Calculated properties

Calculations on ZrCo₅NiSi₆ [Cmm2] with DFT (LDA) (remark: doubtful: it includes the strain energy of another functional's geometry) yield an E_mix (ref. ZrCo₆Si₆ and ZrNi₆Si₆, both P6/mmm) of 3.639 meV per atom.